DFT results

Within r²SCAN+rVV10, a Cl atom (in Cl2Hf; bonded to Hf, and to Si of the surface) of reacted HfCl4 (split into Cl2Hf (on N and Si) and 2 × Cl (on Si)) on bare β-Si3N4(10-10) (coverage 0.76 per nm²) (remark: other products may be lower) is found to have a Cl-Hf bond distance of 2.73 Å, a Cl–Si bond length to the surface of 2.21 Å and a perpendicular height above the outermost heavy atom of the adsorbate-free substrate of 2.4 Å.

SiBrCl₃_ads → SiCl₃_ads + Br_ads on silicon-terminated tetragonal WSi₂(112) was studied in RPBE//rev-vdW-DF2 (remark: not checked against measurements), where its reaction energy for separately adsorbed reactants and products equals -1.52 eV.

The Cu self-interstitial (Cuᵢ) in Cu₂Al₃ (space group P3̄m1) (interstitial void site, not a split interstitial, lowest-energy configuration found) was studied in PBEsol + dilute-defect thermodynamics (remark: not checked against measurements), where its effective formation energy at 300 °C in the stoichiometric crystal equals 0.35 eV, its Arrhenius formation energy at 300 °C in Al-rich material (0.2 at.% excess Al) equals 0.39 eV and its Arrhenius formation energy at 300 °C in Cu-rich material (0.2 at.% excess Cu) equals 0.32 eV.

Within HSE06 on r²SCAN geometries, an O vacancy (charge +1; the missing O was bonded to 3 In; nearest metals In at 2.0 Å, In at 2.1 Å, In at 2.5 Å, Zn at 3.4 Å and Ga at 3.5 Å) in a-In–Ga–Zn–O with cation ratio In:Ga:Zn = 2:3:1 (remark: not checked against measurements; a learned potential made the glass; this form is never the stable one in HSE06) is found to have a standard deviation of the complete electron paramagnetic resonance line shape from hyperfine coupling to indium, gallium and hydrogen nuclei of 294.9 mT, an overall ESR hyperfine broadening from In, Ga and H nuclei (standard deviation σ, single dominant nucleus excluded) of 101.4 mT and a spin participation number divided by the number of atoms in the cell (N ≈ 170) of 0.047.

gaseous BCl2(NH2) was studied in PBE0-D3(BJ), where its interatomic distance between the central boron atom and the chlorine atom of the ligand equals 1.761 Å, its interatomic distance between the central boron atom and the nitrogen atom of the ligand equals 1.384 Å, its intrinsic atomic orbital charge on the central B equals 0.26 e and its Q_Bader of the central B equals 2.15 e.

Within r²SCAN on r²SCAN+rVV10 geometries, the adsorbed product of the step O-H* + SiMe3(NC4H8) → O-SiMe2(NC4H8)* + CH4 on low-cristobalite SiO₂ (101) facet terminated by single silanols at 4.9/nm² (areal coverage of 0.61 per square nanometer) (remark: the product may have lower forms) is found to have a vacuum level (VL) shift due to the adsorbate, referenced to the adsorbate-free surface of -0.65 eV.

tetragonal (P42/nmc) ZrO2 with Co on 9.38% of the cation sites and compensating vacancies on 4.69% of the O sites (stress-free, one quasi-random Zr29Co3O61 cell) was studied in PBEsol (remark: not checked against measurements), where its shortest axis of the pseudocubic unit cell equals 5.059 Å, its bpc (apc ≤ bpc ≤ cpc) equals 5.060 Å and its length of the longest pseudocubic cell edge equals 5.133 Å.

Within non-spin-polarized r²SCAN+rVV10//rev-vdW-DF2 in VASP, the reaction Ni(tmeda)* → Ni* + tmeda* on δ-Ni2Si(100) (tmeda: tetramethylethylenediamine) (remark: the same calculation in rev-vdW-DF2 missed its lab check; these minima needn't be the lowest) is found to have a forward Eb with the local minimum just ahead of the TS on the path as initial state of 1.016 eV and an intrinsic reverse barrier from the local minimum adjoining the transition state on the product side of 0.895 eV.

Within transition-state theory on rev-vdW-DF2//r²SCAN+rVV10, bis(ethylcyclopentadienyl)ruthenium adsorbed on a full inhibitor layer of butylphosphonic acid (bound by BuPO3H2 → PC4H10O3* + ½ H2; 5.4 per nm²), less one molecule per cell, on Cu (111), bare (surface cell area 1.48 nm², p = 10 Pa) (remark: not checked against measurements; the reference layer relaxed to a lower form; with estimated vibrations) is found to have a log10 θeq of the intact molecule at 250 °C, neglecting reactions of -11.0.

Within PBE0-D3(BJ)/SMD//B3LYP-D4 with no outer waters, the conversion of aqueous [Fe(H₂O)₆]²⁺ to [Fe(CN)(H₂O)₅]⁺ by uptake of CN⁻ and loss of H₂O (ligand, in any protonation state: cyanide) (remark: the same calculation in ωB97M-V/SMD missed its lab check; the method's mean absolute error on like measurements is 8.8 log units) is found to have a log10 of the stability constant at 25 °C of 10.9.

A Ga atom (bonded to 4 O; 3.51 Å from the defect) at interstitial H (charge -1; as H on metal; nearest metals In at 1.7 Å, Ga at 2.9 Å, In at 2.9 Å, Ga at 3.4 Å and Ga at 3.5 Å) in underdense amorphous InGaZnO₄ of density 5.53 g/cm³ was studied in r²SCAN (remark: such values missed their lab check; a learned potential made the glass; usually not the lowest form at this charge; includes a lasting rearrangement of the glass), where its C_Q(⁷¹Ga) equals 18.2 MHz and its electric-field-gradient (EFG) asymmetry η equals 0.66.

polar orthorhombic ZrO₂ (space group Pca2₁) ((111)-oriented layer strained biaxially by +3%, whole-crystal polarization flip in which oxygen goes through the planes of metal atoms, by way of Pbcm) was studied in r²SCAN+rVV10 (remark: this method missed its lab check; real films switch at far lower fields), where its ideal coercive field from the steepest point of the switching energy profile, forward equals 14.9 MV/cm and its Ec,int from the path's maximum slope, backward direction equals 14.9 MV/cm.

Within HSE06, Mg on the In site (Mg_In) in hexagonal indium nitride (atoms exchanged with reservoirs of the pure elements) (remark: an unsure finite-size correction; not checked against measurements) is found to have a defect formation energy E^f for a mid-gap Fermi level of 0.22 eV, a thermodynamically stable charge state at EF = E_VBM + Eg/2 of -1 e, a ΔEf(q = 0) with the Fermi energy at the VBM of 0.42 eV and a ΔEf(q = -1) with the Fermi energy at the VBM of 0.56 eV.

An In atom (bonded to 5 O at 2.02 to 2.23 Å) in amorphous In2O3 (defect-free, quenched sample 4) was studied in r²SCAN with semicore states (remark: such values missed their lab check, which had only other elements; a learned potential made the glass), where its C_Q (e²qQ/h) of ¹¹⁵In equals -243 MHz.

the hydrolytic cleavage of the Si-Si bond of Si(OH)₃-SiH₂OH in liquid water (cluster model for Si) (pure water, 3 explicit water molecules added, associative alternative to the lowest pathway identified) was studied in PBE0-D3(BJ)/SMD//B3LYP-D4 (remark: this method missed its lab check), where its overall free-energy barrier ΔG‡ (25 °C, largest climb from the reactants or any earlier minimum) equals 107.6 kJ/mol.

the aqueous conversion of [BiF(OH)(H2O)3]⁺ (distorted square pyramidal, singlet) to [BiF(OH)(H2O)4]⁺ (pentagonal pyramidal, singlet) (equation balanced using liquid H2O) was studied in r²SCAN-D4/SMD//B3LYP-D4 with no outer waters (remark: not checked against measurements), where its ΔG°(25 °C) equals 2.3 kJ/mol.

Within optB88-vdW//rev-vdW-DF2, the reaction Ir(EtCp)(chd)* + O* → Ir(cyclo[CH2CHCHCHCHCH])(EtCp)* + OH* on Ir(211) (chd: 1,3-cyclohexadiene) (remark: the same calculation in rev-vdW-DF2 missed its lab check; a much lower path may exist) is found to have an energy barrier measured from the isolated adsorbed reactants of 1.97 eV.

Hf₀.₅Zr₀.₅O₂:Ni (6.25 cat%) in the monoclinic P21/c phase with compensating V_O on 3.12% of sites (fully relaxed, single Hf₁₅Zr₁₅Ni₂O₆₂ SQS) was studied in r²SCAN+rVV10 (remark: not checked against measurements), where its energy relative to the polar orthorhombic Pca2_1 phase equals -36.9 meV per formula unit.

Within r²SCAN on HSE06 geometries, interstitial H next to interstitial H in h-BN (space group P63/mmc) (at the measured lattice, charge -1, spin 1/2, about C2h symmetry, nucleus: N with 3 B at 1.43 to 1.50 Å, 2.14 Å from the atom with the most spin, mean of 2 alike) (remark: this charge is never the stable one) is found to have a quadrupolar coupling constant CQ for nitrogen-14 of -0.51 MHz and a site spin magnetisation (Voronoi-cell integration) of 0.009 electrons.

Al(CH3)3 adsorbed on Al-terminated θ-CuAl2(001) precovered with 1.6 dmap per nm² (1.83 nm² cell, dmap: 1-dimethylamino-2-propoxide) was studied in RPBE//rev-vdW-DF2 (remark: the same calculation in rev-vdW-DF2 missed its lab check on clean surfaces; the clean surface's cell may differ in width), where its ΔE_ads relative to the clean surface (positive = weaker adsorption) equals 0.48 eV.

(cyclopentadienyl)trimethoxohafnium adsorbed on AlN(0001), with NH2 on three in four of the top Al atoms and NH3 on the rest (1.00 nm² cell) was studied in transition-state theory on HSE06-D3(BJ)//r²SCAN+rVV10 (remark: not checked against measurements; the polar slab has an unscreened field), where its log10 k_des (k_des in s⁻¹) for desorption of the intact molecule at 150 °C equals 12.3.

Within r²SCAN+rVV10, one CH4 molecule in borophosphosilicate glass (Si₂₈B₆P₄O₇₅, B:P:Si = 3:2:14) (one cell's bottleneck, ring composition 7 Si, 1 B, 3 P, 11 O, center 2.22 Å from the nearest unperturbed host atom, shortest guest–host distance 2.15 Å (H–O)) (remark: not checked against measurements; the glass is a bond-switching model) is found to have an ETS − E_gas for permeation (TS: highest point of the easiest path through the glass, gas: free-gas reference state) of 0.89 eV, a bottleneck energy of the easiest diffusion path through the glass, relative to the most stable site of 1.21 eV and a change in the permeation barrier due to zero-point motion of 0.12 eV.

Within HSE06-D3//r²SCAN+rVV10, B₂H₆ adsorbate on a bare β-Ga₂O₃(010) slab (coverage 0.73 per nm², reacted: split into B2H5 (on O) and H (on Ga), 1 B-H bond opened) (remark: not checked against measurements; the surface is metastable, as it has a lower form; other products may be lower) is found to have a reactive adsorption energy from the gas (negative if exothermic) of -2.68 eV.

Within PBEsol, Ca₂Ni₃Ge₂ (space group Pmma) (r2SCAN-optimized geometry with lattice parameters b < c < a) is found to have a Sharvin conductance per unit area through the (001) plane of 0.157 ×10¹⁵ S/m², a Sharvin conductance per unit area through the (100) plane of 0.382 ×10¹⁵ S/m², a Sharvin conductance per unit area through the (010) plane of 0.506 ×10¹⁵ S/m², a Sharvin conductance per unit area through the (110) plane of 0.502 ×10¹⁵ S/m², a Sharvin conductance per unit area through the (101) plane of 0.292 ×10¹⁵ S/m² and a Sharvin conductance per unit area through the (011) plane of 0.454 ×10¹⁵ S/m².

wurtzite-type AlN with calcium substituted on 16.7% and silicon on 16.7% of the cation sites ((0001) film, εxx = εyy = +1%, single SQS cell (Al₃₂Ca₈Si₈N₄₈), single ferroelectric domain) was studied in r²SCAN+rVV10, where its clamped-ion contribution to the piezoelectric constant e33 equals -0.42 C m⁻², its internal-strain part of the piezoelectric stress constant e33 equals 1.68 C m⁻² and its clamped-ion elastic modulus C33 equals 415 GPa.

CH₃CH₂C(O)CHCCHC* → CH₃CHC(O)CHCCHC* + H* on Ru(0001) was studied in RPBE//rev-vdW-DF2 (remark: not checked against measurements), where its reaction energy for separately adsorbed reactants and products equals 0.02 eV.

Within one-shot HSE06 on r²SCAN+rVV10 orbitals and geometries, an M-phase (P21/c) Hf₀.₅Zr₀.₅O₂ (100) film with 6 layers of metal ions and vacuum on both sides (ordered in alternate Hf and Zr planes, surface peroxide formed by adding 1 O per face to a 27 Å² cell) (remark: not checked against measurements; the k-mesh can miss a band edge) is found to have an IP (surface with the higher vacuum level) of 8.54 eV, an IP (surface with the lower vacuum level) of 7.61 eV, an electron affinity χ on the side with the higher vacuum level of 4.09 eV, an electron affinity Eea of the termination with the lower vacuum energy of 3.16 eV and a computed bandgap energy (counting any surface states) of 4.44 eV.

Within PBEsol, Pca2₁ ZrO₂ with 6.25% Nd on cation sites, compensated by vacancies on 1.56% of O sites (fully relaxed, one Zr₃₀Nd₂O₆₃ SQS, uniform shift-across (SA) switching path through Pbcm, O passing through the cation planes) (remark: the same calculation in r2SCAN+rVV10 missed its lab check; real films switch at far lower fields) is found to have an ideal coercive field from the steepest point of the switching energy profile, forward of 15.1 MV/cm and an Ec,int from the path's maximum slope, backward direction of 14.5 MV/cm.

Ga on the Al site (Ga_Al) in alpha-aluminum oxide (M_tot = 0 μ_B at q = 0, M_tot = 1 μ_B at q = -1) was studied in HISS (remark: one charge is never the lowest (negative U); such values missed their lab check), where its E_rel (q = 0, from the q = -1 geometry) equals 2.23 eV, its Huang–Rhys factor S for relaxation in charge state 0 from the geometry of charge state -1 equals 38, its effective mode energy in charge state 0, one-dimensional 0/-1 configuration coordinate equals 53 meV, its effective mode energy in charge state -1, one-dimensional 0/-1 configuration coordinate equals 48 meV and its emission FWHM at 0 K for hole capture in charge state -1 equals 0.84 eV.

Within a collision-limit estimate on ωB97M(2)//PBE0-D3(BJ), the gas-phase reaction Si(OMe)3(OPh) → Si(OMe)3 + OPh (remark: not checked against measurements) is found to have a log10 of an upper bound on the high-pressure rate constant in s⁻¹ at 200 °C of -29.9, a log10 of an upper bound on the high-pressure rate constant in s⁻¹ at 300 °C of -21.2 and a log10 of an upper bound on the high-pressure rate constant in s⁻¹ at 400 °C of -15.1.

Within HSE06, a N-site vacancy (V_N) in wurtzite gallium nitride (space group P6₃mc) (M_tot = 1 μ_B at q = +2, M_tot = 0 μ_B at q = +1) (remark: one charge is never the lowest (negative U); such values missed their lab check) is found to have an emission linewidth at 0 K for electron capture by the +2 charge state of 0.41 eV.

A surface Ti atom (bonded to 7 Si, and to O and C of the adsorbate; 0.1 Å above the adsorbate-free surface's top heavy atom) beside intact adsorbed CoCp(CO)2 on clean C54 TiSi₂(001) surface (areal coverage of 0.64 per square nanometer) was studied in PBEsol ΔSCF on r²SCAN+rVV10 geometries (remark: its lab check passed, but had no case like this; the thin slab distorts; the surface is metastable, as it has a lower form; its calibration, in a metal, may not carry over; at best metastable, as a reacted form is lower; a bond of the surface opens), where its Fermi-referenced Ti 2p3/2 XPS binding energy calibrated to a single measured peak equals 453.99 eV.